Crystal; Symmetry; System; Theory; Result
hexagonal SnFe3Ge2; P6/mmm; -1.5% uniaxial strain parallel to [11-20]; BEEF-vdW; "DOS within ~0.2 eV of E_F 0.899 states/eV per atom; spin polarization P close to the Fermi level -20.35 %; highest spin magnetic moment among all atomic sites 1.759 Bohr magnetons; ΔE vs. the undeformed cell 2.012 meV per atom; uniaxial stress (tension positive) -2.705 GPa"
β-Sn; I41/amd; -2.4% uniaxial strain along [100]; HSE06; "DOS within ~0.2 eV of E_F 0.400 states/eV per atom; average electron speed at the Fermi level 14.71 10⁵ m/s; uniaxial stress (tension positive) -1.493 GPa"
rhombohedral Sc2GeSe; R-3m; -; vdW-DF3-opt1; "DOS within ~0.2 eV of E_F 0.223 states/eV per atom; average electron speed at the Fermi level 5.241 10⁵ m/s"
tetragonal LuAgO; P4/nmm; -; WC; DOS within ~0.2 eV of E_F 0.159 states/eV per atom
tetragonal Ti2InSb3; P-4m2; -; PBEsol+SOC; DOS within ~0.2 eV of E_F 0.572 states/eV per atom
tetragonal HfW; P4/nmm; -; HSE12s; "DOS within ~0.2 eV of E_F 1.110 states/eV per atom; average electron speed at the Fermi level 3.329 10⁵ m/s"
Sc2HfPd; P4/mmm; -; optB88-vdW; "DOS within ~0.2 eV of E_F 1.128 states/eV per atom; average electron speed at the Fermi level 3.086 10⁵ m/s"
cubic IrRhZnGa; F-43m; (110) biaxial strain, ε = +3%; HSE06; "DOS within ~0.2 eV of E_F 0.204 states/eV per atom; average electron speed at the Fermi level 11.04 10⁵ m/s; ΔE vs. the undeformed cell 27.55 meV per atom; mean in-plane stress σ_∥ (positive = tensile) 10.10 GPa"
orthorhombic PtSi; Pnma; -2% uniaxial strain parallel to [001]; mBEEF; "DOS within ~0.2 eV of E_F 0.206 states/eV per atom; ΔE vs. the undeformed cell 4.160 meV per atom; uniaxial stress (tension positive) -4.495 GPa"
NiAu3; P4/mmm; -1.5% biaxial strain in the (001) plane; PBEsol; "DOS within ~0.2 eV of E_F 0.600 states/eV per atom; average electron speed at the Fermi level 5.123 10⁵ m/s; ΔE vs. the undeformed cell 1.379 meV per atom; mean in-plane stress σ_∥ (positive = tensile) -0.819 GPa"
tetragonal Sb4AlNAs4; I-4; -0.5% uniaxial strain parallel to [110]; LDA; DOS within ~0.2 eV of E_F 0.151 states/eV per atom
HfZr2Al; I4/mmm; -; r2SCAN; "DOS within ~0.2 eV of E_F 0.769 states/eV per atom; average electron speed at the Fermi level 3.483 10⁵ m/s; free-carrier plasma energy averaged over all directions 3.802 eV; in-plane Drude plasma frequency 4.337 eV; c-axis Drude plasma frequency 2.397 eV; direction-averaged resistivity scaling figure of merit (ρ_0λ) 13.94 10⁻¹⁶ Ω m²"